| Formula | Theory | Remark | Result |
|---|---|---|---|
| BeNi on amorphous HfO2 | r²SCAN with HSE06 band edges | a learned potential made the glass; doubtful | Schottky barrier height for holes 3.96 eV |
| Rb2HgO2 (110) (I4/mmm) on TiO2 (100) (P4_2/mnm), lattice match 2 | r²SCAN+rVV10 with HSE06 band edges | - | E_v(Rb2HgO2) - E_v(TiO2) 2.19 eV; E_c(Rb2HgO2) - E_c(TiO2) 2.21 eV |